formula, space group, case, functional, remark, result
Ti2VAlC2, P63mc, -, DFT-r2SCAN, -, D_calc 4.561 g/cm^3; mean distance to the closest neighbouring atom 2.179 Å; lattice constant a 3.015 Å; c-axis length 18.29 Å; ⟨d⟩ from the V site to its 3 NNs 2.011 Å
Sr2TeH2, I4/mmm, -, DFT-PBEsol, -, "elastic stiffness coefficient c13 23.26 GPa; elastic stiffness coefficient c33 53.85 GPa; elastic stiffness coefficient c44 22.63 GPa; VRH Poisson's ratio 0.246; speed of sound (longitudinal, polycrystalline) 3.915 km s⁻¹; S-wave velocity of the polycrystalline material 2.271 km s⁻¹"
YPd, Cmcm, uniaxial strain ∥ [010]: -1.2%, WC, -, "near-Fermi-level density of states (DOS, window half-width ≈ 0.2 eV) 0.671 states/eV per atom; Fermi velocity averaged over the Fermi surface 4.765 10⁵ m/s"
Li5AgCu4, Cmmm, uniaxial strain ∥ [100]: -1.5%, DFT-r2SCAN, -, "near-Fermi-level density of states (DOS, window half-width ≈ 0.2 eV) 0.293 states/eV per atom; E(ε) − E(0) 0.750 meV atom⁻¹; uniaxial stress (tension positive) -1.117 GPa"
Li2AcBSeS3, Cm, -, DFT-r2SCAN, -, average ε∞ 5.452; long-wavelength index of refraction (isotropic average) 2.335
La2Ni2Zn, C2/m, -, HSEsol, -, "near-Fermi-level density of states (DOS, window half-width ≈ 0.4 eV) 0.542 states/eV per atom"
Sc2Ti3N4, P-3m1, -, PET-OMAD-S (machine-learned potential), -, lowest q = 0 optical phonon frequency ν_opt (minus sign if imaginary) 103.1 cm^-1
MgScRh4, F-43m, -, PET-OMAD-S (machine-learned potential), -, bulk modulus K 183 GPa
ordered Mg3Al0.5Ga0.5, P4/mmm, -, DFT-PBEsol, -, heat of formation 0.0 eV atom⁻¹
zeta′-Au5Sn, -, uniaxial strain ∥ [0001]: +1.5%, DFT-r2SCAN, without LO-TO splitting, highest Γ-point phonon frequency 126 cm^-1
Pt2Zn2Sn, P-3m1, -, DFT-r2SCAN, -, cell volume per atom 18 Å^3/atom
Na2LiRhCl6, R3, uniaxial strain ∥ [0001]: -0.8%, DFT-HSE06, -, computed minimum direct band gap 3.724 eV
KTlS5, Cm, -, DFT (LDA), -, cell volume per atom 24 Å^3/atom
ordered Hf0.5Zr2.5Rh2Cu, I4mm, -, DFT-HSE06, -, computed band gap Eg 0.0 eV
ordered Mg0.25Zn0.75Se0.5Te0.5, P3m1, -, DFT-HSE06, -, computed band gap Eg 1.7 eV
SrPbS2, P4/mmm, -, DFT-PBEsol, doubtful, static εr 84
NaInSnF6, P312, (0001)-plane biaxial strain: -0.5%, DFT-HSE06, -, lattice constant a 5.819 Å; c-axis length 5.810 Å; D_calc 3.611 g/cm^3; mean distance to the closest neighbouring atom 2.109 Å; minimum distance from Na to its nearest neighbors 2.323 Å; longest Na–neighbour distance in the first coordination sphere 2.323 Å
TiMo4AlC2, P-6m2, -, MACE-MPA-0 (machine-learned potential), doubtful: the cell is unstable against strain in DFT, elastic stiffness coefficient c11 205.4 GPa; elastic stiffness coefficient c12 275.4 GPa; elastic stiffness coefficient c13 149.6 GPa; elastic stiffness coefficient c33 377.6 GPa; elastic stiffness coefficient c44 35.42 GPa
ordered Ba0.5Sr0.5Mo0.5W0.5O4, I-4m2, -, WC, -, effective mass of electrons 1.27 m0
Cu2ZnTiS2Se2, Fmm2, -, DFT-r2SCAN, without LO-TO splitting, highest Γ-point phonon frequency 398 cm^-1
CdHgSeS, Cc, -, DFT-HSE06, -, heat of formation -0.5 eV atom⁻¹
LaCuP, I41md, -, PET-MAD-S 1.6 (machine-learned potential), -, cell volume per atom 20 Å^3/atom
Ti5Pd, Cmmm, uniaxial strain ∥ [100]: +3%, DFT-HSE06, -, "near-Fermi-level density of states (DOS, window half-width ≈ 0.2 eV) 0.910 states/eV per atom; E(ε) − E(0) 5.272 meV atom⁻¹; uniaxial stress (tension positive) 1.500 GPa"
Li2HgBr4, P-42m, -, DFT-PBEsol, -, heat of formation -1.2 eV atom⁻¹
HgCu2SiS2Se2, Fmm2, -, DFT-r2SCAN, -, heat of formation -0.4 eV atom⁻¹
Ti3S3Se2Te, R3, at 0.5 GPa, r2SCAN+D3(BJ), without LO-TO splitting, highest Γ-point phonon frequency 364 cm^-1
Ta4W, R-3m, -, r2SCAN+SOC, -, cell volume per atom 18 Å^3/atom
LaGa3Al, I4mm, -, DFT-HSE06, -, cell volume per atom 21 Å^3/atom
ordered Ga0.5Al0.5As0.5Sb0.5, Pmm2, (001)-plane biaxial strain: -1.6%, DFT-r2SCAN, -, computed band gap Eg 0.4 eV
Ca2Na2SeTeF2, P4mm, -, DFT-r2SCAN, -, D_calc 3.674 g/cm^3; mean distance to the closest neighbouring atom 2.631 Å; lattice constant a 4.182 Å; c-axis length 9.579 Å; ⟨d⟩ from the Na site to its 8 NNs 2.940 Å
LaRh2In2B, P4/mmm, -, PET-OMat-S (machine-learned potential), -, lowest q = 0 optical phonon frequency ν_opt (minus sign if imaginary) 70.54 cm^-1
Lu2CuAu, Fm-3m, with the lattice vectors of Y2CuAu, DFT-HSE06, without LO-TO splitting, highest Γ-point phonon frequency 110 cm^-1